Simulation summary

rev-vdW-DF2 predicts that AlBrI2 (space group C2/m) has a cell volume per atom of 40.5 A^3/atom.

SOGGA11 predicts that matlockite-type BrFPb (remark: doubtful: it includes the strain energy of another functional's geometry) has a ΔE_f of -1.28 eV/atom.

PBEsol predicts that Au2BiInPt (space group P3m1) has a cell volume per atom of 24.0 A^3/atom.

optB88-vdW predicts that PtS4Sn (space group P-4m2) has a cell volume per atom of 22.3 A^3/atom.